Crystal; Symmetry; System; Theory; Remark; Result
1T-TiS2; -; Re_Ti defect, 1 in 9; optB88-vdW; doubtful: it includes the strain energy of another functional's geometry; substitution energy E_sub 3.55 eV
LaFeRuGe2; I-4m2; neutral Ru vacancy, 25-atom cell, from the pure elements; HSE06; doubtful: it includes the strain energy of another functional's geometry; E_f -3.93 eV